DFT results

a-In2O3, O atom (bonded to 4 In; 2.98 Å from the defect) at an O vacancy (charge 0; the missing O was bonded to 4 In; nearest metals In at 2.0 Å, In at 2.1 Å, In at 2.3 Å, In at 2.8 Å and In at 3.4 Å) by r2SCAN meta-GGA (remark: not checked against measurements; a learned potential made the glass; the structure isn't a minimum in HSE06; it may ionize in a larger cell; with the core hole its sign may differ) → O 1s binding energy shift without final-state effects, relative to the O average in the defect-free film 0.33 eV, initial-state oxygen 1s core-electron binding energy minus that of the same atom without the defect 0.32 eV